Formula, Symmetry, System, experiment, Functional, Remark, Resistivity ρ at 300 K [μΩ cm]
BaSrAg, I4mm, -, -, r2SCAN, -, 39.9
TiRu3C, Pm-3m, at the lattice parameters of ZrRu3C, -, r2SCAN, -, 25.0
Zr2MoRh, P4/mmm, at the lattice parameters of Zr2MoAg, -, r2SCAN, -, 33.8
VWP2, P-3m1, -, -, r2SCAN, -, 21.0
WNi, Cmcm, -, -, PBEsol, -, 14.7
Ir3InAl2, P4/mmm, -, -, PBEsol, -, 5.2
TaWNb2P4, Fmm2, -, -, PBEsol, -, 17.9
Y4NS3, Cmmm, -, -, PBEsol, -, 30.3
SrSi2 (strontium disilicide), P6_3mc, at the lattice parameters of BaSi2, -, PBEsol, doubtful, 37.2
TaSi3C4, P3m1, -, -, PBEsol, doubtful, 226.8
Ti3C2P, P6_3/mmc, -, -, r2SCAN, -, 23.4
W3In, Pm-3n, -, -, PBEsol, -, 30.3
Ta3Zr2CN4, P3m1, at the lattice parameters of Ta3Nb2CN4, -, r2SCAN, -, 42.2
Sc2Au2CuZnAl2, P-4m2, -, -, PBEsol, -, 20.5
RhPd3, I4/mmm, at the lattice parameters of RhCu3, -, PBEsol, -, 6.9
Zr3PdCu2Al3, P-62m, -, -, r2SCAN, -, 43.4
α-titanium, P6_3/mmc, -1.6% [1-100] uniaxial strain, "unstrained Ti (hcp, P63/mmc): resistivity 40 μΩ cm (298 K)", r2SCAN, -, 47.4
Mg4Ag3In, P4/mmm, -, -, PBEsol, -, 7.4
LaScPS, R3m, -, -, PBEsol, -, 15.7
HfTaRh6, P4/mmm, -, -, r2SCAN, -, 8.9
SrAgSi, P63/mmc, -, -, r2SCAN, -, 30.2
Ti2WCu, P4/mmm, -, -, r2SCAN, -, 31.1
TaVB4, Immm, -, -, r2SCAN, -, 14.7
TaPt2, Immm, -, -, PBEsol, -, 12.3
ordered Zr0.5Hf0.5N, R-3m, -, -, r2SCAN, -, 19.0
AgAlTe2 (silver aluminium telluride), R-3m, -, -, PBEsol, -, 59.8
TiAuAl, I4mm, -, -, r2SCAN, -, 18.8
Sr2ScAg3, P4/mmm, -, -, PBEsol, -, 26.1
NbTaW2Si2, Fmm2, at the lattice parameters of HfTaW2Si2, -, r2SCAN, -, 61.0
HfNb3V2N6, P3m1, -, -, r2SCAN, -, 37.9
La2Ir, Pnnm, -, -, PBEsol, -, 62.6
HfZrSi2As2, P4mm, -, -, PBEsol, -, 17.3